Simulation summary

compound	symmetry	method	result
monoclinic RbTaP2O8	C2/m	r2SCAN meta-GGA	Bader volume averaged over Rb sites 27.6 Å³; Bader volume averaged over Ta sites 8.8 Å³; Bader volume averaged over P sites 2.9 Å³; Bader volume averaged over O sites 17.0 Å³
hexagonal SmPO4	P6422	r2SCAN meta-GGA	Bader volume averaged over Sm sites 15.5 Å³; Bader volume averaged over P sites 2.8 Å³; Bader volume averaged over O sites 15.9 Å³
tetragonal AlTiSb	I4/mmm	r2SCAN meta-GGA	Bader volume averaged over Ti sites 12.5 Å³; Bader volume averaged over Al sites 14.0 Å³; Bader volume averaged over Sb sites 31.9 Å³
A15 HgTi3	-	r2SCAN meta-GGA	Bader volume averaged over Ti sites 13.7 Å³; Bader volume averaged over Hg sites 28.1 Å³
Pt3Cu3Al2	Pmmm	r2SCAN meta-GGA	Bader volume averaged over Pt sites 20.5 Å³; Bader volume averaged over Cu sites 11.5 Å³; Bader volume averaged over Al sites 5.6 Å³
tetragonal Os2NpSi2	I4/mmm	r2SCAN meta-GGA	Bader volume averaged over Np sites 19.5 Å³; Bader volume averaged over Os sites 20.6 Å³; Bader volume averaged over Si sites 11.9 Å³
orthorhombic Ac3GeSe2	Immm	r²SCAN+rVV10	Bader volume averaged over Ac sites 27.7 Å³; Bader volume averaged over Ge sites 40.0 Å³; Bader volume averaged over Se sites 36.2 Å³
triclinic ReAg2RbBr8	P-1	r²SCAN+rVV10	Bader volume averaged over Rb sites 28.7 Å³; Bader volume averaged over Ag sites 20.5 Å³; Bader volume averaged over Re sites 14.7 Å³; Bader volume averaged over Br sites 33.1 Å³
Sr8CaP6	R-3	r²SCAN+rVV10	Bader volume averaged over Sr sites 21.0 Å³; Bader volume averaged over Ca sites 16.3 Å³; Bader volume averaged over P sites 43.6 Å³
orthorhombic Au6CaSr5	Immm	r2SCAN meta-GGA	Bader volume averaged over Sr sites 19.3 Å³; Bader volume averaged over Ca sites 14.5 Å³; Bader volume averaged over Au sites 35.3 Å³
monoclinic C14H10N2O5	P21	r²SCAN+rVV10	Bader volume averaged over C sites 9.7 Å³; Bader volume averaged over H sites 5.4 Å³; Bader volume averaged over O sites 16.5 Å³; Bader volume averaged over N sites 9.9 Å³
tetragonal Cr4CaC4	I4/m	r2SCAN meta-GGA	Bader volume averaged over Ca sites 11.3 Å³; Bader volume averaged over Cr sites 9.3 Å³; Bader volume averaged over C sites 12.2 Å³
monoclinic BiLa6As3P2	C2/m	r²SCAN+rVV10	Bader volume averaged over La sites 23.2 Å³; Bader volume averaged over Bi sites 42.3 Å³; Bader volume averaged over As sites 36.2 Å³; Bader volume averaged over P sites 34.8 Å³
Ag6Zn5Al	Cmmm	r2SCAN meta-GGA	Bader volume averaged over Ag sites 18.5 Å³; Bader volume averaged over Zn sites 13.1 Å³; Bader volume averaged over Al sites 10.4 Å³
monoclinic C10H8N2O4	C2/c	r²SCAN+rVV10	Bader volume averaged over C sites 8.6 Å³; Bader volume averaged over H sites 5.9 Å³; Bader volume averaged over O sites 16.3 Å³; Bader volume averaged over N sites 9.0 Å³
orthorhombic Ga2Ru3Sc	Cmmm	r2SCAN meta-GGA	Bader volume averaged over Sc sites 9.4 Å³; Bader volume averaged over Ru sites 17.7 Å³; Bader volume averaged over Ga sites 12.0 Å³
orthorhombic Ti2Y	Cmcm	r2SCAN meta-GGA	Bader volume averaged over Y sites 19.6 Å³; Bader volume averaged over Ti sites 24.0 Å³
CaIrF6	Fm-3m	r2SCAN meta-GGA	Bader volume averaged over Ca sites 12.0 Å³; Bader volume averaged over Ir sites 12.2 Å³; Bader volume averaged over F sites 16.5 Å³
monoclinic ZrLaF7	P21	r2SCAN meta-GGA	Bader volume averaged over La sites 17.9 Å³; Bader volume averaged over Zr sites 9.9 Å³; Bader volume averaged over F sites 16.6 Å³
tetragonal Be12Mo	I4/mmm	r2SCAN meta-GGA	Bader volume averaged over Mo sites 18.2 Å³; Bader volume averaged over Be sites 3.8 Å³
SrMg5Ge2	Immm	r2SCAN meta-GGA	Bader volume averaged over Sr sites 22.2 Å³; Bader volume averaged over Mg sites 10.9 Å³; Bader volume averaged over Ge sites 49.4 Å³
ZrPd4Au3	I4/mmm	r2SCAN meta-GGA	Bader volume averaged over Zr sites 12.3 Å³; Bader volume averaged over Pd sites 16.2 Å³; Bader volume averaged over Au sites 18.3 Å³
triclinic RbCON4H	P-1	r2SCAN meta-GGA	Bader volume averaged over Rb sites 27.3 Å³; Bader volume averaged over C sites 4.8 Å³; Bader volume averaged over O sites 19.0 Å³; Bader volume averaged over N sites 14.2 Å³; Bader volume averaged over H sites 2.2 Å³
Ti2NbV	F-43m	r2SCAN meta-GGA	Bader volume averaged over Ti sites 13.6 Å³; Bader volume averaged over Nb sites 23.4 Å³; Bader volume averaged over V sites 17.7 Å³
ScHf3Te8	R-3m	r²SCAN+rVV10	Bader volume averaged over Sc sites 11.5 Å³; Bader volume averaged over Hf sites 14.8 Å³; Bader volume averaged over Te sites 40.2 Å³
CeCu5Sn	Pnma	r2SCAN meta-GGA	Bader volume averaged over Ce sites 19.6 Å³; Bader volume averaged over Cu sites 13.8 Å³; Bader volume averaged over Sn sites 21.8 Å³
orthorhombic Cr2PaB6	Immm	r2SCAN meta-GGA	Bader volume averaged over Pa sites 17.3 Å³; Bader volume averaged over Cr sites 8.4 Å³; Bader volume averaged over B sites 7.9 Å³
triclinic CuC4N10H10Br2	P-1	r²SCAN+rVV10	Bader volume averaged over Cu sites 11.3 Å³; Bader volume averaged over C sites 7.4 Å³; Bader volume averaged over N sites 12.3 Å³; Bader volume averaged over H sites 4.9 Å³; Bader volume averaged over Br sites 35.5 Å³
tetragonal AsTe	I4/mmm	r²SCAN+rVV10	Bader volume averaged over As sites 23.9 Å³; Bader volume averaged over Te sites 29.9 Å³
BaLaCo4P4	P4/mmm	r2SCAN meta-GGA	Bader volume averaged over Ba sites 24.8 Å³; Bader volume averaged over La sites 21.1 Å³; Bader volume averaged over Co sites 11.6 Å³; Bader volume averaged over P sites 19.3 Å³
tetragonal ZnRhZr2	P4/mmm	r2SCAN meta-GGA	Bader volume averaged over Zr sites 15.0 Å³; Bader volume averaged over Rh sites 22.7 Å³; Bader volume averaged over Zn sites 19.4 Å³
CaMo2O4	Pnma	r²SCAN+U	Bader volume averaged over Ca sites 11.1 Å³; Bader volume averaged over Mo sites 12.3 Å³; Bader volume averaged over O sites 11.9 Å³